Simulation summary

compound; symmetry; case; functional; remark; formation energy from the elements [eV/atom]
HfTaS2Se2; P2/m; sheet, 1 layer; DFT-LDA; doubtful: it includes the strain energy of another functional's geometry; -1.20
YSc5Ga6O18; P3; -; r2SCAN meta-GGA; -; -3.01
V8Ga2C3N3; P-3m1; -; AM05; doubtful: it includes the strain energy of another functional's geometry; -0.80
InGaAl2S6; R3; -; WC; doubtful: it includes the strain energy of another functional's geometry; -0.83
ordered Mg0.2Zn0.8S0.6Te0.4; R3m; -; r2SCAN meta-GGA; -; -0.81
RhCo2NiAl4; R-3m; -; MACE-MPA-0 (machine-learned potential); -; -0.72
RbKSe5; Cm; -; rev-vdW-DF2; doubtful: it includes the strain energy of another functional's geometry; -0.60
BaLu2O4; Fd-3m; -; SevenNet-0 (machine-learned potential); -; -3.36